Within DFT-r2SCAN, an O atom (bonded to 1 In, 1 Ga and 2 Zn; to 2 In and 1 Zn without the defect; 3.45 Å from the defect) at interstitial H (charge -1; as a hydroxyl; nearest metals Zn at 2.1 Å, Ga at 2.4 Å, In at 2.5 Å, Zn at 2.6 Å and Zn at 2.7 Å) in amorphous InGaZnO4 (remark: such values missed their lab check; a learned potential made the glass; metals trap two of the electrons, and in HSE06 such forms are almost never as stable as charge +1; includes a lasting rearrangement of the glass) is found to have a C_Q(¹⁷O) of -1.24 MHz and an EFG asymmetry parameter η of 0.37.